DFT results

r²SCAN run on HB4O5F3 in P21 finished: density ρ = 2.67 g/cm^3, energy relative to competing phases = 22 meV atom⁻¹, cohesive energy (E_coh) = 5.90 eV per atom
r2SCAN with the coupling to phonons run on ThIr2Ge2 in No. 129 finished: Sommerfeld constant γ from r2SCAN = 12.70 mJ/(mol K²)
r²SCAN run on LiGe2As3 in No. 9 finished: net magnetization = 0.0 μB per atom
HSE06 run on monoclinic potassium hexabromostannate finished: calculated band-gap energy = 2.8 eV